Calculated properties

* trigonal N3RbTi2 (P-3m1): DFT (r2SCAN) high-frequency relative permittivity 9.66, wavenumber of the lowest optical phonon at the Γ point 81 cm^-1, highest Γ-point phonon frequency including LO–TO splitting 673 cm^-1, mean polar phonon frequency 133 cm^-1